DFT results

## Ta3SiC [Cmcm]
r²SCAN results
Wulff-averaged surface energy: 2.22 J/m2
Wulff area fraction of the main facet family: 66 %
flatness of the equilibrium crystal shape: 1.01
elongation of the Wulff shape: 1.37
equilibrium morphology sphericity: 0.86
E_form (5 nm NP): -0.404 eV/atom

## TlHf3N2 (thallium hafnium nitride) [P6_3/mmc]
r²SCAN results
Wulff-averaged surface energy: 1.53 J/m2
Wulff area fraction of the main facet family: 47 %
flatness of the equilibrium crystal shape: 1.007
elongation of the Wulff shape: 1
equilibrium morphology sphericity: 0.94
E_form (5 nm NP): -1.084 eV/atom

## B2 ScRu [Pm-3m]
PBEsol results
remark: with most of the surface rearranged
Wulff-averaged surface energy: 2.08 J/m2
flatness of the equilibrium crystal shape: 1
elongation of the Wulff shape: 1
equilibrium morphology sphericity: 0.97
E_form (5 nm NP): -0.239 eV/atom

## Ti3Cu4 intermetallic [I4/mmm]
PBEsol results
Wulff-averaged surface energy: 2.184 J/m2
flatness of the equilibrium crystal shape: 1
elongation of the Wulff shape: 1.06
E_form (5 nm NP): 0.096 eV/atom

## Sc3SiTe2 [R-3m]
r²SCAN results
Wulff-averaged surface energy: 0.81 J/m2
Wulff area fraction of the main facet family: 48 %
flatness of the equilibrium crystal shape: 1.04
elongation of the Wulff shape: 1
equilibrium morphology sphericity: 0.91
E_form (5 nm NP): -1.030 eV/atom

## La5Ge3 (lanthanum germanide) [P6_3/mcm], face: (0 0 1)
r²SCAN results
Wulff-averaged surface energy: 0.86 J/m2
flatness of the equilibrium crystal shape: 1.19
elongation of the Wulff shape: 1
equilibrium morphology sphericity: 0.98
E_form (5 nm NP): -0.610 eV/atom
contribution of {001} to the surface area of the equilibrium crystal shape (ECS): 2 %

## Hf3ZrO [R-3]
r²SCAN results
Wulff-averaged surface energy: 2.00 J/m2
Wulff area fraction of the main facet family: 30 %
flatness of the equilibrium crystal shape: 1
elongation of the Wulff shape: 1.02
equilibrium morphology sphericity: 0.96
E_form (5 nm NP): -0.895 eV/atom

## Fe5Ni6Si (iron nickel silicide) [Pmmm]
r²SCAN results
Wulff-averaged surface energy: 2.28 J/m2
flatness of the equilibrium crystal shape: 1.05
elongation of the Wulff shape: 1.007
equilibrium morphology sphericity: 0.94
E_form (5 nm NP): 0.027 eV/atom

## Ba3HgIn intermetallic [Pmc2_1]
r²SCAN+rVV10 results
Wulff-averaged surface energy: 0.51 J/m2
Wulff area fraction of the main facet family: 24 %
flatness of the equilibrium crystal shape: 1
elongation of the Wulff shape: 1.01
equilibrium morphology sphericity: 0.96
E_form (5 nm NP): -0.267 eV/atom

## Zr3O2 (zirconium oxide) [R-3c]
r²SCAN results
Wulff-averaged surface energy: 1.70 J/m2
flatness of the equilibrium crystal shape: 1
elongation of the Wulff shape: 1.05
equilibrium morphology sphericity: 0.95
E_form (5 nm NP): -2.096 eV/atom

## Pm4HgSe3 (promethium mercury selenide) [I4/mmm], face: (0 0 1)
PBEsol results
Wulff-averaged surface energy: 0.69 J/m2
flatness of the equilibrium crystal shape: 1
elongation of the Wulff shape: 1.02
E_form (5 nm NP): -1.394 eV/atom
contribution of {001} to the surface area of the equilibrium crystal shape (ECS): 32.8 %

## Ta5W4 [I4/mmm]
r²SCAN results
Wulff-averaged surface energy: 3.06 J/m2
flatness of the equilibrium crystal shape: 1.07
elongation of the Wulff shape: 1
equilibrium morphology sphericity: 0.94
E_form (5 nm NP): 0.321 eV/atom

## MnFeCo2 intermetallic [P4/mmm], face: (0 0 1)
r²SCAN results
Wulff-averaged surface energy: 2.67 J/m2
flatness of the equilibrium crystal shape: 1
elongation of the Wulff shape: 1.02
equilibrium morphology sphericity: 0.98
E_form (5 nm NP): 0.032 eV/atom
contribution of {001} to the surface area of the equilibrium crystal shape (ECS): 5 %

## AgZnGaSe3 (silver zinc gallium selenide) [I-42d]
r²SCAN+rVV10 results
Wulff-averaged surface energy: 0.50 J/m2
Wulff area fraction of the main facet family: 56 %
flatness of the equilibrium crystal shape: 1
elongation of the Wulff shape: 1.09
equilibrium morphology sphericity: 0.917
E_form (5 nm NP): -0.507 eV/atom

## Sc4GeSe3 [R-3m]
r²SCAN+rVV10 results
Wulff-averaged surface energy: 0.776 J/m2
Wulff area fraction of the main facet family: 98 %
flatness of the equilibrium crystal shape: 1
elongation of the Wulff shape: 1
equilibrium morphology sphericity: 0.81
E_form (5 nm NP): -1.503 eV/atom

## KMgSb (potassium magnesium antimonide) [P4/nmm]
PBEsol results
Wulff-averaged surface energy: 0.28 J/m2
Wulff area fraction of the main facet family: 54 %
flatness of the equilibrium crystal shape: 3.18
elongation of the Wulff shape: 1
equilibrium morphology sphericity: 0.75
E_form (5 nm NP): -0.512 eV/atom

## Ag2HgGeTe4 [I-42m]
r²SCAN+rVV10 results
remark: with most of the surface rearranged
Wulff-averaged surface energy: 0.364 J/m2
Wulff area fraction of the main facet family: 36 %
flatness of the equilibrium crystal shape: 1.07
elongation of the Wulff shape: 1
equilibrium morphology sphericity: 0.95
E_form (5 nm NP): 0.007 eV/atom

## HfZr2Fe9 intermetallic [P3m1]
r²SCAN results
Wulff-averaged surface energy: 2.43 J/m2
Wulff area fraction of the main facet family: 29 %
flatness of the equilibrium crystal shape: 1.01
elongation of the Wulff shape: 1
equilibrium morphology sphericity: 0.98
E_form (5 nm NP): 0.112 eV/atom

## Fe5Ni7 intermetallic [P4/mmm]
r²SCAN results
Wulff-averaged surface energy: 2.45 J/m2
flatness of the equilibrium crystal shape: 1.01
elongation of the Wulff shape: 1
equilibrium morphology sphericity: 0.95
E_form (5 nm NP): 0.104 eV/atom

## TiVO3 (titanium vanadium oxide) [R-3]
r²SCAN results
Wulff-averaged surface energy: 1.47 J/m2
Wulff area fraction of the main facet family: 46 %
flatness of the equilibrium crystal shape: 1.11
elongation of the Wulff shape: 1
equilibrium morphology sphericity: 0.94
E_form (5 nm NP): -2.868 eV/atom

## MnCo5Al6 intermetallic [P4/mmm]
r²SCAN results
Wulff-averaged surface energy: 2.157 J/m2
Wulff area fraction of the main facet family: 34 %
flatness of the equilibrium crystal shape: 1.19
elongation of the Wulff shape: 1
equilibrium morphology sphericity: 0.92
E_form (5 nm NP): -0.288 eV/atom

## Zr3InN [Pm-3m]
r²SCAN results
Wulff-averaged surface energy: 1.569 J/m2
Wulff area fraction of the main facet family: 51 %
flatness of the equilibrium crystal shape: 1
elongation of the Wulff shape: 1
equilibrium morphology sphericity: 0.94
E_form (5 nm NP): -0.733 eV/atom

## ScTi2N2 (scandium titanium nitride) [R-3m]
r²SCAN results
Wulff-averaged surface energy: 1.67 J/m2
Wulff area fraction of the main facet family: 90 %
flatness of the equilibrium crystal shape: 1
elongation of the Wulff shape: 1.11
equilibrium morphology sphericity: 0.82
E_form (5 nm NP): -1.517 eV/atom

## Ti4MoCo intermetallic [P3m1]
r²SCAN results
Wulff-averaged surface energy: 2.146 J/m2
flatness of the equilibrium crystal shape: 1
elongation of the Wulff shape: 1.03
equilibrium morphology sphericity: 0.97
E_form (5 nm NP): 0.154 eV/atom

## Sc2Mg4C (scandium magnesium carbide) [R-3m]
r²SCAN results
Wulff-averaged surface energy: 0.83 J/m2
flatness of the equilibrium crystal shape: 1.24
elongation of the Wulff shape: 1
E_form (5 nm NP): -0.098 eV/atom

## Zr3OsO (zirconium osmium oxide) [Cmcm]
r²SCAN results
Wulff-averaged surface energy: 1.79 J/m2
Wulff area fraction of the main facet family: 22 %
flatness of the equilibrium crystal shape: 1.2
elongation of the Wulff shape: 1.03
equilibrium morphology sphericity: 0.94
E_form (5 nm NP): -1.181 eV/atom

## Si2Te [Cmcm], face: (1 0 0)
r²SCAN+D4 results
Wulff-averaged surface energy: 0.29 J/m2
Wulff area fraction of the main facet family: 73 %
flatness of the equilibrium crystal shape: 4.35
elongation of the Wulff shape: 1.28
equilibrium morphology sphericity: 0.61
E_form (5 nm NP): 0.091 eV/atom

## Hf2ZnAl3 intermetallic [R-3m]
r²SCAN results
Wulff-averaged surface energy: 1.91 J/m2
flatness of the equilibrium crystal shape: 1
elongation of the Wulff shape: 1.11
equilibrium morphology sphericity: 0.97
E_form (5 nm NP): -0.252 eV/atom

## Ag2ZnSiTe4 [I-42m]
r²SCAN+rVV10 results
remark: with most of the surface rearranged
Wulff-averaged surface energy: 0.41 J/m2
Wulff area fraction of the main facet family: 38 %
flatness of the equilibrium crystal shape: 1.039
elongation of the Wulff shape: 1
equilibrium morphology sphericity: 0.95
E_form (5 nm NP): -0.067 eV/atom

## Ba6Ga2O8(O2) [I4/m]
r²SCAN results
Wulff-averaged surface energy: 0.50 J/m2
Wulff area fraction of the main facet family: 86 %
flatness of the equilibrium crystal shape: 1
elongation of the Wulff shape: 1.12
equilibrium morphology sphericity: 0.87
E_form (5 nm NP): -2.468 eV/atom

## YTi2Ga4 intermetallic [I4/mmm]
PBEsol results
Wulff-averaged surface energy: 1.61 J/m2
Wulff area fraction of the main facet family: 20.2 %
flatness of the equilibrium crystal shape: 1.13
elongation of the Wulff shape: 1
equilibrium morphology sphericity: 0.97
E_form (5 nm NP): -0.381 eV/atom

## Sc3SbO7 [C222_1]
r²SCAN results
Wulff-averaged surface energy: 1.092 J/m2
Wulff area fraction of the main facet family: 57 %
flatness of the equilibrium crystal shape: 1.12
elongation of the Wulff shape: 1.16
equilibrium morphology sphericity: 0.86
E_form (5 nm NP): -2.987 eV/atom